Calculations on an O atom (bonded to 2 In and 1 Zn; 3.53 Å from the defect) at an O vacancy holding one H (charge -1; as H on metal; the missing O was bonded to 1 In, 1 Ga and 1 Zn; nearest metals Zn at 1.6 Å, Ga at 2.1 Å, In at 2.7 Å, In at 3.6 Å and In at 3.7 Å) in amorphous InGaZnO4 of low density (5.24 g/cm³) with r2SCAN (remark: not checked against measurements; a learned potential made the glass; metals trap two of the electrons, and in HSE06 such forms are almost never as stable as charge +1; includes a lasting rearrangement of the glass; without the cell's charged background, about 0.2 eV higher per unit of positive charge; with the core hole its sign may differ) yield an initial-state oxygen 1s core-electron binding energy minus its mean value in the film without defects of -0.02 eV and a ΔEB(O 1s, initial state) with respect to the same site in the defect-free cell of -0.30 eV.

Calculations on the reaction OH* + Hacac → acac* + H2O (Hacac = acetylacetone (enol)) on methylated a-SiO2 slab modeling SiOCH, bearing 2.8 Si-CH3 groups and 1.4 OH groups per nm² (simulation cell cross-section 1.45 nm²) with r2SCAN+rVV10 (remark: not checked against measurements; one patch of a glass that a learned potential made; the slab may have a lower form) yield a reaction energy before product desorption, relative to the separated reactants of 0.17 eV, a ΔE_rxn (separated reactants → separated products) of 0.31 eV and an energy of desorption of the volatile product of 0.14 eV.